Within non-SCC DFTB+LJ (tight binding), C22H16N2 (P21/c, #14) (under an applied pressure of 2 GPa) is found to have a computed band-gap energy of 2.78 eV.
Within vdW-DF2, ordered Hf0.25Ti0.75Se2 (C2/m, #12) (under an applied pressure of 0.5 GPa) is found to have a computed band-gap energy of 0.00 eV.
Within r2SCAN, Cs2BaCdAs2 (C2) is found to have a computed band-gap energy of 0.79 eV.
Sc2In3AlN6 (P3m1, #156) (biaxial ε_∥ = +1.2%, (0001) plane) was studied in LDA, where its computed band-gap energy equals 0.98 eV.
Within mBEEF, SnIBr2 (C2/m, #12) (biaxial ε_∥ = -2%, (001) plane) is found to have a computed band-gap energy of 2.33 eV.
MgGeS3 (Pnma, #62) was studied in GW (G₀W₀@r²SCAN), where its computed band-gap energy equals 1.15 eV.
ordered Ga0.5Al0.5Ni (Fm-3m, #225) was studied in LDA, where its computed band-gap energy equals 0.00 eV.
Within r2SCAN, MgTaO2 (C2/m, #12) is found to have a computed band-gap energy of 0.00 eV.